DFT results

According to r2SCAN, Pt2Ag8Au (No. 12) has a CIE L* of 83, a CIELAB a* of 1, a CIE 1976 b* coordinate of 7 and a chroma C* of 7. According to r2SCAN+U, Co3TiO8 (No. 186) has an average Bader charge of Co of 1.68 e, an average Bader charge of Ti of 2.40 e and an average Bader charge of O of -0.93 e. According to r2SCAN+rVV10, C16H6O8Zn2 (No. 15) has a m* of holes at 7° from the c-axis of 9.0 m0, a hole effective mass along the b axis of 9.3 m0 and a m* of holes at 7° from the normal to (100) of 18 m0. At the r2SCAN level, LaCuGa2Al4 (P4/mmm) shows an unscreened intraband plasma energy of 3.88 eV, a minimum unscreened ħω_p over polarizations of 3.43 eV, a lowest plasmon energy of 14.39 eV, an absorptance averaged over the solar spectrum in the opaque limit of 40 %, a luminous transmittance T_lum for a 10 nm thin film of 19 % and a bandwidth of hyperbolic dispersion of 0.00 eV.